DFT results

HfP₂Se₆ (space group No. 146) / r²SCAN+rVV10 / density 4.91 g/cm³ / cohesive energy 3.92 eV/atom
Cu2TiO4 (space group P2/m) / r²SCAN / density 5.37 g/cm³ / energy above competing phases 36 meV/atom / cohesive energy 5.24 eV/atom
TiTa3C (space group P21/m) / r²SCAN / density 13.05 g/cm³ / energy above competing phases 45 meV/atom / cohesive energy 7.63 eV/atom / states at Fermi level 0.85 per eV per atom
BiAuHfTe4 (space group P2/m) / r²SCAN+rVV10 / density 8.03 g/cm³ / energy above competing phases 148 meV/atom / cohesive energy 3.67 eV/atom